Computed values

Formula & Space group & System & Method & Remark & Result \\
\hline
Hf3NbAg4Ge8 & I4mm, no. 107 & - & GGA-PBEsol & - & density of states within about 0.4 eV of the Fermi level 0.310 states/eV per atom; energy of mixing from HfAgGe2 and NbAgGe2 in the P4/nmm structure -2.535 meV/atom \\
NbTi5Si6 & Immm, no. 71 & Ge_Si center (site 1 of 3), 1 in 12 & optB88-vdW & - & density of states within about 0.4 eV of the Fermi level 0.604 states/eV per atom \\
Ti5Mo3 & Pmm2 & - & BLYP & - & density of states within about 0.4 eV of the Fermi level 1.466 states/eV per atom \\
BaLaTe2 & R3m, no. 160 & neutral Ba_i center, 28-atom cell & HSE06 & - & density of states within about 0.4 eV of the Fermi level 0.469 states/eV per atom \\
La4SbP2Se & P2/m, no. 10 & - & r²SCAN+D4 & - & density of states within about 0.4 eV of the Fermi level 0.303 states/eV per atom \\
In3AlAsSb3 & P3m1, no. 156 & - & r²SCAN+SOC & - & density of states within about 0.4 eV of the Fermi level 0.043 states/eV per atom \\
Ca2Pd3AuSi4 & P-4m2, no. 115 & neutral V_Pd center (site 1 of 3), 40-atom cell & r²SCAN & - & density of states within about 0.4 eV of the Fermi level 0.439 states/eV per atom \\
Hf9Ti3Ga4N2 & I4mm, no. 107 & - & GGA-PBEsol & - & density of states within about 0.4 eV of the Fermi level 0.958 states/eV per atom; energy of mixing from Ti6Ga2N and Hf6Ga2N in the P4/mmm structure 6.511 meV/atom \\
Ti3Mo3PtAl & R3, no. 146 & Ga_Al center, 1 in 4 & r²SCAN+SOC & - & density of states within about 0.4 eV of the Fermi level 0.867 states/eV per atom \\
IrAg8 & I4/mmm & neutral Ag vacancy (next to 10 Ag and 2 Ir), 27-atom cell & BEEF-vdW & - & density of states within about 0.4 eV of the Fermi level 0.491 states/eV per atom \\
Mo4Cr3 & I4/mmm & - & HSE12s & - & density of states within about 0.4 eV of the Fermi level 0.510 states/eV per atom \\
V5Cr & Cmmm & neutral V-on-Cr antisite, 24-atom cell & LDA & - & density of states within about 0.4 eV of the Fermi level 1.448 states/eV per atom \\
TaNi3 & Pm-3n, no. 223 & neutral Ta_Ni center, 32-atom cell & optPBE-vdW & - & density of states within about 0.4 eV of the Fermi level 0.672 states/eV per atom \\
HfNi3Zn2 & P-3m1, no. 164 & Cu_Zn center (next to 3 Hf, 8 Ni and 3 Zn), 1 in 12 & AM05 & - & density of states within about 0.4 eV of the Fermi level 0.610 states/eV per atom \\
CoCuIn & Cmcm & Fe substituting for Co, 1 in 8 & N12 & - & density of states within about 0.4 eV of the Fermi level 0.792 states/eV per atom; spin polarisation near the Fermi level -2.51 %; net spin moment of the cell 0.878 μB; largest spin moment on one atom 2.255 μB \\
Mg4AuCu2Ga & C2/m & - & HISS & - & density of states within about 0.4 eV of the Fermi level 0.238 states/eV per atom \\
Sc3Zr3FeBi2 & P-62m, no. 189 & neutral Sc_Zr center, 27-atom cell & r²SCAN+SOC & doubtful: the cells may differ in a second way, such as a distortion that only some of them made, so their differences needn't come from the stated change & density of states within about 0.4 eV of the Fermi level 0.918 states/eV per atom \\
Ca4RhAg3 & R-3m, no. 166 & neutral V_Ag center (next to 3 Ag, 8 Ca and 3 Rh), 32-atom cell & vdW-DF-C09 & - & density of states within about 0.4 eV of the Fermi level 0.514 states/eV per atom \\
YCo2AlC & Cmcm, no. 63 & - & BEEF-vdW & - & density of states within about 0.4 eV of the Fermi level 0.626 states/eV per atom \\
WV2O6 & P42/mnm, no. 136 & Cu_W center, 1 in 4 & GGA-PBEsol & - & density of states within about 0.4 eV of the Fermi level 0.480 states/eV per atom; spin polarisation near the Fermi level 54.56 %; net spin moment of the cell 10.52 μB; largest spin moment on one atom 1.187 μB \\
Ti4Rh5Cu & P4/mmm, no. 123 & neutral V_Rh center (site 1 of 3), 40-atom cell & r²SCAN+SOC & - & density of states within about 0.4 eV of the Fermi level 0.704 states/eV per atom \\
Sn5Se7 & C2/m, no. 12 & Bi_Sn center (site 3 of 3), 6.67% Bi & LDA & - & density of states within about 0.4 eV of the Fermi level 0.329 states/eV per atom \\
ScFe4Al8 & I4/mmm, no. 139 & neutral Sc_Fe center, 26-atom cell & HISS & - & density of states within about 0.4 eV of the Fermi level 0.284 states/eV per atom; spin polarisation near the Fermi level -19.25 %; net spin moment of the cell 14.96 μB; largest spin moment on one atom 2.641 μB \\
CoPdSi4 & R-3m, no. 166 & - & HSE06 & - & density of states within about 0.4 eV of the Fermi level 0.151 states/eV per atom \\